Calculated properties

Pd3Ni2GeSi4 (Amm2); SevenNet-0 (machine-learned potential) (remark: doubtful: it relaxed to a cell whose proportions differ from the given one's by over 8%); lowest optical phonon at the zone centre (negative if imaginary) -46.91 cm⁻¹
C9H5N (P-1), under 1.5 GPa; r2SCAN+D3(BJ); lowest optical phonon at the zone centre (negative if imaginary) 37.73 cm⁻¹
Bi3AsS2Te4 (R3m); PET-OMat-S+D3(BJ) (machine-learned potential); lowest optical phonon at the zone centre (negative if imaginary) -54.92 cm⁻¹
Ca8Co (Fm-3m); DFT-PBEsol; lowest optical phonon at the zone centre (negative if imaginary) 64.96 cm⁻¹